First-principles data

Within r2SCAN meta-GGA, AlY3N4 in I4/mmm is found to have a formation energy per atom of -1.56 eV per atom. Ba7ScHf6O21H in P1 was studied in r2SCAN meta-GGA, where its formation energy per atom equals -3.52 eV per atom. Nb2NiN4 in Pbam was studied in r2SCAN meta-GGA, where its formation energy per atom equals -0.67 eV per atom. Within r2SCAN meta-GGA, Nb2Cu2B in C2/c is found to have a formation energy per atom of -0.29 eV per atom.